First-principles data

Compound; Space group; System; Theory; Remark; EA [eV]; observed
rock-salt PbSe; Fm-3m; (001) surface, 15.4 Å film; HSE06 hybrid DFT; -; 3.62; PbSe (Fm-3m): electron affinity 4.2 eV
indium(III) bromide (InBr₃); C2/m, no. 12; isolated sheet, 2 layers thick; PBE+D3(BJ); -; 4.51; -
Sb₂SeTe₂; R3m, no. 160; isolated sheet, 2 layers thick; PBE+D4; doubtful; 4.41; -
H2NiO2; P-3m1; sheet, 1 layer; HSE03; -; 1.27; -
MoSTe; R3m, no. 160; isolated sheet, 2 layers thick; DFT-LDA; doubtful; 5.94; -
HfSSe; C2/m, no. 12; isolated sheet, number of layers: 1; DFT-LDA; -; 5.46; -
SnPt₂SSe₅; Cm, no. 8; isolated sheet, number of layers: 1; vdW-DF-cx; doubtful; 4.56; -
boron arsenide (BAs); -; point defect O_{As} in a sheet, on 1 of 16 sublattice sites; HSE06 hybrid DFT; doubtful: the run may have ended in a false, metastable or unconverged electronic or spin state; 3.87; -
LaSO(110) slab; Cmce, no. 64; 8.0 Å thick layer; HSE06@PBE; -; 1.37; -
BiSb₃Se₃Te₃; Pm, no. 6; isolated sheet, number of layers: 1; PBE+D3(BJ); doubtful; 4.26; -
GaN; -; (110) film, about 11 Å thick; DFT (PBE); -; 4.16; -
aluminum nitride (AlN); -; film with its surfaces parallel to the (11-20) planes, thickness ≈ 8 Å, In substituted for the outermost Al; vdW-DF-cx; -; 3.96; -